{"compound": "Ni3CoV4Si4", "space_group": "Pmm2, orthorhombic", "system": "external pressure of 8 GPa", "method": "GGA-PBEsol", "density of states within about 0.4 eV of the Fermi level [states/eV per atom]": 0.629}
{"compound": "RhMn3", "space_group": "P-4m2, tetragonal", "system": "applied [001]–[110] shear of +1.8%", "method": "r²SCAN", "density of states within about 0.4 eV of the Fermi level [states/eV per atom]": 0.639, "largest spin moment on one atom [μB]": 3.336, "observed": "unstrained RhMn3 (phase not stated): ordered moment = 3.6 μB (for Mn, 77 K, neutron diffraction)"}